DFT results

The etch step (*Si)(*SiH)2SiCl + HCl(g) → (*Si)(*SiH)SiCl2 + *SiH2 (HCl breaking the Si-Si chain bond) on Si(110), with one H on each top Si atom (1.25 nm² cell) was studied in HSE06-D3(BJ)//r2SCAN+rVV10 (remark: r2SCAN+rVV10 missed its lab check on barriers), where its activation energy from the adsorbed state equals 2.15 eV, its saddle-point energy relative to the separated-reactant asymptote equals 1.92 eV and its reverse barrier height equals 1.09 eV.
Within rev-vdW-DF2//r2SCAN+rVV10, the reaction O-H* + O-Hf(MeCp)2(OMe)* → (O)2Hf(MeCp)2* + MeOH (later ligand exchange; following O-H* + Hf(MeCp)2Me(OMe) → O-Hf(MeCp)2(OMe)* + CH4; the grafted Hf is bonded to one O of the surface) on amorphous SiO2 with 4.1×10¹⁴ OH/cm² (1.45 nm² simulation cell) (remark: r2SCAN+rVV10 missed its lab check on barriers; one patch of a glass that a learned potential made) is found to have an activation energy barrier (Ea) of 0.86 eV, a reverse activation energy from the adsorbed products of 0.21 eV and a ΔE‡_overall, largest rise from any state to a subsequent one, desorption step included of 1.01 eV.
Within RPBE//r2SCAN+rVV10, the reaction BH3(g) + Cl* → BH2* + HCl(g) (exchange with a surface group; the two bonds swap partners) at a surface Ge atom next to Si on Si(001)-2×1 with Cl termination (computational cell spanning 2.36 nm^2) (remark: not checked against measurements) is found to have an activation energy from the adsorbed state of 1.97 eV, a saddle-point energy relative to the reactant asymptote of 2.10 eV, a reverse activation energy relative to the adsorbed products of 1.66 eV and an effective activation barrier E_eff (maximum height of any state above any preceding state, desorption included) of 2.10 eV.
The reaction [C5H7O2]* + Hf(NEtMe)4 → NEtMe* + [C5H7O2]Hf(NEtMe)3* (Hf(NEtMe)4 = tetrakis(ethylmethylamido)hafnium) at a full inhibitor layer of acetylacetone (enol) (bound by Hacac + OH* → C5H7O2* + H2O; 3.3 per nm²) on amorphous HfO2 with 6.7 OH per 100 Å² of surface (1.19 nm² periodic slab model) was studied in ωB97M-V//r2SCAN+rVV10 (remark: not checked against measurements; a higher saddle may lie on the way; an unconfirmed saddle; crowded by its periodic images; one patch of a glass that a learned potential made), where its activation barrier from the adsorbed state equals 2.28 eV.
The etch step (*N)2(*NH)Si(CH3) + HF(g) → (*N)2SiF(CH3)···*NH2 (HF adding across the Si-N back bond (to *NH)) on NH2/NH-terminated β-Si3N4(0001) (6.0 NH2/nm², 6.0 NH/nm²) (lateral cell size: 1.50 nm²) was studied in RPBE//r2SCAN+rVV10 (remark: r2SCAN+rVV10 missed its lab check on barriers; a higher saddle may lie on the way), where its activation energy from the adsorbed state equals 1.71 eV, its saddle-point energy relative to the separated-reactant asymptote equals 1.27 eV and its reverse barrier height equals 0.19 eV.